Al3AsSb2 (P3m1), -3% biaxial strain in the (10-10) plane, other dimensions held by PET-OMAD-S (machine-learned potential) -> lowest q = 0 optical phonon frequency ν_opt (minus sign if imaginary) 36.93 1/cm
Be4Se3S (P-43m), -1% biaxial strain in the (111) plane by GFN1-xTB (tight binding) -> lowest q = 0 optical phonon frequency ν_opt (minus sign if imaginary) 167.3 1/cm
tetragonal TaAs (I41md), +0.5% biaxial strain in the (001) plane by GGA-PBE -> lowest q = 0 optical phonon frequency ν_opt (minus sign if imaginary) 115.8 1/cm
Nb3Si (Pm-3m) by GGA-PBE -> lowest q = 0 optical phonon frequency ν_opt (minus sign if imaginary) 201.5 1/cm
trigonal GaYBN3 (P3m1) by MACE-MPA-0 (machine-learned potential) -> lowest q = 0 optical phonon frequency ν_opt (minus sign if imaginary) -177.9 1/cm
rhombohedral LiSbTe2 (R-3m) by PBE+D3 -> lowest q = 0 optical phonon frequency ν_opt (minus sign if imaginary) 55.06 1/cm
rhombohedral PbHgS2 (R-3m) by DFT-LDA -> lowest q = 0 optical phonon frequency ν_opt (minus sign if imaginary) 60.08 1/cm
tetragonal Th3Ge2 (P4/mbm), -0.75% biaxial strain in the (001) plane by GGA-PBEsol -> lowest q = 0 optical phonon frequency ν_opt (minus sign if imaginary) 62.26 1/cm
tetragonal AlVO4 (P-421m) by SevenNet-0 (machine-learned potential) -> lowest q = 0 optical phonon frequency ν_opt (minus sign if imaginary) -119.3 1/cm
chalcopyrite BeGeP2, +1.5% uniaxial strain along [001] by GGA-PBEsol -> lowest q = 0 optical phonon frequency ν_opt (minus sign if imaginary) 132.2 1/cm
Al5B2P7 (Imm2) by GFN1-xTB (tight binding) -> lowest q = 0 optical phonon frequency ν_opt (minus sign if imaginary) 79.61 1/cm
monoclinic As3Sb (Pm), at 0.5 GPa by GGA-PBEsol -> lowest q = 0 optical phonon frequency ν_opt (minus sign if imaginary) 62.68 1/cm